First-principles data

Task: estimate the rev-vdW-DF2 result for the reaction NH3* → NH2* + H* on Mo(110) precovered with 7.1 CO per nm² (1.12 nm² cell) (remark: this method missed its lab check on clean surfaces' barriers; the layer rearranges into a higher form than its reference, and a lower one may exist).
Answer: Ea from the adsorbed reactant 1.06 eV, ETS − E(separately adsorbed products) 1.40 eV and ΔEa,app (covered − clean), with gas-phase reference states -0.02 eV

Task: estimate the optB88-vdW//rev-vdW-DF2 result for CCHCHCO(ads) → CHCHC(ads) + CO(ads) on Ru(0001) (remark: the same calculation in rev-vdW-DF2 missed its lab check; the saddle is mainly another motion than the bond's breaking).
Answer: Ea from the adsorbed reactant 0.75 eV